Computed values

Crystal, Symmetry, Method, Result
VRbSe₂, No. 70, r²SCAN+rVV10, "rms displacement at 298 K (Se, a) 0.131 Å; rms displacement at 298 K (Se, b) 0.159 Å; rms displacement at 298 K (Se, c) 0.152 Å"
Cr₂Ca₃O₇, No. 36, r²SCAN+U, "rms displacement at 298 K (O, a) 0.082 Å; rms displacement at 298 K (O, b) 0.082 Å; rms displacement at 298 K (O, c) 0.085 Å"
ZrMoO4, C2/m, r²SCAN+U, "rms displacement at 298 K (O, a) 0.080 Å; rms displacement at 298 K (O, b) 0.081 Å; rms displacement at 298 K (O, c) 0.070 Å"
VZr₂Ba₃O₉, No. 12, r²SCAN+U, "rms displacement at 298 K (V, a) 0.059 Å; rms displacement at 298 K (V, b) 0.061 Å; rms displacement at 298 K (V, c) 0.061 Å; rms displacement at 298 K (O, a) 0.085 Å; rms displacement at 298 K (O, b) 0.084 Å; rms displacement at 298 K (O, c) 0.084 Å"
NbAg₃Te₂Se₂, No. 35, r²SCAN+rVV10, "rms displacement at 298 K (Te, a) 0.127 Å; rms displacement at 298 K (Te, b) 0.152 Å; rms displacement at 298 K (Te, c) 0.148 Å; rms displacement at 298 K (Se, a) 0.151 Å; rms displacement at 298 K (Se, b) 0.129 Å; rms displacement at 298 K (Se, c) 0.140 Å"
Ba₇ZrB₆O₁₈, No. 148, r²SCAN, "rms displacement at 298 K (Ba, c) 0.100 Å; rms displacement at 298 K (Ba, perpendicular to c) 0.102 Å; rms displacement at 298 K (Zr, c) 0.067 Å; rms displacement at 298 K (Zr, perpendicular to c) 0.077 Å; rms displacement at 298 K (B, c) 0.088 Å; rms displacement at 298 K (B, perpendicular to c) 0.092 Å"
Bi₂ZnCaSr, No. 36, r²SCAN+rVV10, "rms displacement at 298 K (Sr, a) 0.113 Å; rms displacement at 298 K (Sr, b) 0.107 Å; rms displacement at 298 K (Sr, c) 0.164 Å; rms displacement at 298 K (Ca, a) 0.105 Å; rms displacement at 298 K (Ca, b) 0.124 Å; rms displacement at 298 K (Ca, c) 0.101 Å"
CoZnCaF₆, No. 163, r²SCAN+U, "rms displacement at 298 K (Ca, c) 0.083 Å; rms displacement at 298 K (Ca, perpendicular to c) 0.093 Å; rms displacement at 298 K (Zn, c) 0.106 Å; rms displacement at 298 K (Zn, perpendicular to c) 0.085 Å; rms displacement at 298 K (Co, c) 0.106 Å; rms displacement at 298 K (Co, perpendicular to c) 0.082 Å"